Computed values

| crystal | symmetry | method | result |
|---|---|---|---|
| Fe2 Ni9 Pt1 | P4/mmm | EAM (force field) | shear modulus (VRH average) 70.75 GPa; polycrystalline Young's modulus (Hill) 187.2 GPa; second-order elastic constant C11 228.1 GPa; second-order elastic constant C12 150.4 GPa; second-order elastic constant C13 154.3 GPa; second-order elastic constant C33 211.7 GPa |
| Sr3NbN3 | Cmcm | PBEsol | shear modulus (VRH average) 38.15 GPa; polycrystalline Young's modulus (Hill) 97.55 GPa; ν (Hill average) 0.279; longitudinal sound velocity v_l (polycrystalline) 5.085 km s⁻¹; polycrystalline shear wave velocity 2.817 km s⁻¹ |
| Co5 Mo1 Rh1 Ta1 | P4/mmm | MACE-MPA-0 (machine-learned potential) | shear modulus (VRH average) 124.7 GPa; polycrystalline Young's modulus (Hill) 319.7 GPa; second-order elastic constant C11 373.9 GPa; second-order elastic constant C12 187.4 GPa; second-order elastic constant C13 181.6 GPa; second-order elastic constant C33 347.2 GPa |
| Ni6 Pd2 Pt1 | C2/m | EAM (force field) | shear modulus (VRH average) 55.18 GPa; polycrystalline Young's modulus (Hill) 149.9 GPa; ν (Hill average) 0.358; longitudinal sound velocity v_l (polycrystalline) 4.657 km s⁻¹; polycrystalline shear wave velocity 2.188 km s⁻¹; θ_D from elastic constants 318.8 K |